DFT results

Q: What does HSE06+D3 give for LuSbI6 (space group C2)?
A: The softest optical mode frequency at q = 0 (negative if unstable) is 32.82 cm⁻¹.

Task: estimate the r2SCAN result for PbN3Cl (space group P21/m) (uniaxially strained by +0.8% along [001]).
Answer: softest optical mode frequency at q = 0 (negative if unstable) 27.53 cm⁻¹, ε_∞ (isotropic average) 4.853 and polarization-averaged long-wavelength refractive index 2.203

Q: What does PBEsol give for ordered Mg0.4Cd0.4Hg0.2Te (space group Imm2) (+1.6% (100) biaxial strain, out-of-plane dimension fixed)?
A: The softest optical mode frequency at q = 0 (negative if unstable) is 24.14 cm⁻¹.

Task: estimate the PBEsol result for ordered In0.2Ga0.8P0.4As0.6 (space group R3m) ((0001) in-plane biaxial strain of +2.4%).
Answer: softest optical mode frequency at q = 0 (negative if unstable) 41.33 cm⁻¹

Q: What does PET-OMAD-S (machine-learned potential) give for La2Au3Ga (space group Pmm2) (remark: doubtful: it relaxed to a cell whose proportions differ from the given one's by over 8%)?
A: The softest optical mode frequency at q = 0 (negative if unstable) is 55.62 cm⁻¹.

Task: estimate the PET-OMat-S (machine-learned potential) result for Fe2Ga3 (space group P-3m1).
Answer: softest optical mode frequency at q = 0 (negative if unstable) 93.01 cm⁻¹

Q: What does PBEsol give for ordered CuGaS0.5Te1.5 (space group C2) ((001) in-plane biaxial strain of +2%)?
A: The softest optical mode frequency at q = 0 (negative if unstable) is 61.39 cm⁻¹.

Q: What does MACE-MPA-0 (machine-learned potential) give for Pd2Mg3 (space group P-3m1)?
A: The softest optical mode frequency at q = 0 (negative if unstable) is 102.5 cm⁻¹.